First-principles data

PBE+D3(BJ) gives InGa2Al2Sb5 (space group Imm2) (-1% biaxial strain in the (100) plane) a strain energy E$_{s}$ of 1.877 meV atom⁻¹ and a direction-averaged in-plane stress σ$_{ip}$ (positive for tension) of -1.058 GPa.

revPBE gives Ga7P4As3 (space group R3) a theoretical minimum direct energy gap of 1.372 eV.